Calculated properties

Q: What does r²SCAN give for Mg$_{6}$Zn$_{2}$Al intermetallic (No. 71)?
A: The reflectance (450 nm) is 86 %, the reflectance (550 nm) is 85 %, the reflectance (633 nm) is 85 % and the reflectance (650 nm) is 85 %.

Q: What does r²SCAN give for Ni4PdCu4 (I4/mmm)?
A: The states at the Fermi level is 0.73 per eV per atom.

Q: What does r²SCAN give for Y3IrAu2In3 (P-62m)?
A: The reflectance (450 nm) is 47 %, the reflectance (550 nm) is 54 %, the reflectance (633 nm) is 48 % and the reflectance (650 nm) is 47 %.

Task: estimate the r²SCAN result for TaNi$_{6}$Cu intermetallic (No. 187).
Answer: electrons per atom (filled shells, Ta 5d) 4.1, band centre from the Fermi level (filled shells, Ta 5d) -3.44 eV, electrons per atom (filled shells, Ni 3d) 8.9, band centre from the Fermi level (filled shells, Ni 3d) -1.90 eV, electrons per atom (filled shells, Cu 3d) 9.7 and band centre from the Fermi level (filled shells, Cu 3d) -2.81 eV

Q: What does r2SCAN+rVV10 give for the lanthanum lead selenide La$_{2}$PbSe (No. 141)?
A: The states at the Fermi level is 0.21 per eV per atom.

Q: What does r²SCAN give for DyTaO4 (P2/c)?
A: The shear modulus is 78.7 GPa, the Young's modulus is 204 GPa, the Poisson ratio is 0.29, the density is 9.24 g/cm³, the hydrostatic bulk modulus is 160 GPa and the universal anisotropy index is 0.30.
Measurements on DyTaO4 (phase not stated) find a Young's modulus of 135.45 GPa.

Q: What does r²SCAN give for the zirconium nickel antimonide Zr$_{2}$Ni$_{9}$Sb (No. 123)?
A: The volume is 12.7 Å³ per atom.

Q: What does r²SCAN give for Ta$_{4}$CoCu intermetallic (No. 124)?
A: The mean Bader charge (Ta) is 0.62 e, the mean Bader charge (Co) is -1.37 e and the mean Bader charge (Cu) is -1.13 e.